Calculations on Cd4HgZnSe3Te3 [Cm] with r²SCAN yield a ΔE_f of -0.6 eV/atom.
Calculations on Sn2Pb2Si4C5Ge3 [Pm] with optB86b-vdW (remark: doubtful: it includes the strain energy of another functional's geometry) yield a ΔE_f of 0.6 eV/atom.